First-principles data

Crystal & Symmetry & Theory & Density of states within about 0.4 eV of the Fermi energy [states/eV per atom] \\
\hline
Mo & - & r2SCAN & 0.619 \\
cubic Pt$_{3}$O$_{4}$ & Pm-3n & r2SCAN & 0.646 \\